| formula | space group | system | functional | result |
|---|---|---|---|---|
| AuK$_3$Sn$_4$ | Pmmn | - | HSE06 | theoretical direct band gap 0.91 eV |
| LiCo4O8 | F-43m | - | r2SCAN | enthalpy of formation -1.27 eV/atom |
| Bi$_9$Mg$_{14}$PmSn | P$\bar{1}$ | compare: mixture | LDA against the same mixture | LDA energy relative to the mixture of competing phases 45 meV/atom |
| FLi$_4$N | C2/c | - | r2SCAN | volume 9.5 Å3/atom |
| GeHfIr | Pnma | - | r2SCAN | enthalpy of formation -0.87 eV/atom |
| LiNbN2 | R-3m | - | an optimally tuned hybrid (PBE-based) | tuned fraction of short-range exact exchange 11.8 %; mean-square spread of the Wannier orbital chosen for optimal tuning 1.96 Å² |
| TcOCl$_2$·2H$_2$O | C2/m | - | r2SCAN+rVV10 | enthalpy of formation -1.12 eV/atom |
| As$_2$Mn$_3$Ru$_3$Si | P$\bar{6}$2m | - | r2SCAN | maximum local magnetic moment 3.85 μB; magnetization 1.19 T; abs((N_↑ − N_↓)/(N_↑ + N_↓)) at E$_F$ 9 %; energy of the lowest non-ferromagnetic order relative to the ferromagnetic state 53.7 meV per magnetic atom |
| BaInSn | Imm2 | - | r2SCAN | crystal density 5.89 g/cm^3; E$_{compound}$ − E$_{competing}$ phases 31 meV/atom; cohesive energy of the solid 3.24 eV/atom; total density of states (TDOS) at E$_F$ 0.13 per eV per atom |
| Sr2MnFeO5 | Ima2 | - | r2SCAN+U | maximum local magnetic moment 3.68 μB; magnetization 0.00 T; energy of the lowest non-ferromagnetic order relative to the ferromagnetic state -121 meV per magnetic atom |
| Mo$_2$NiO$_7$ | P2$_1$ | - | PBE | crystal density 3.47 g/cm^3; E$_{compound}$ − E$_{competing}$ phases 19 meV/atom; cohesive energy of the solid 5.63 eV/atom |
| Ni$_8$O$_{17}$Rb$_9$ | Imm2 | compare: mixture | PBEsol against the same mixture | energy above the competing phase assemblage at the GGA-PBEsol level 49 meV/atom |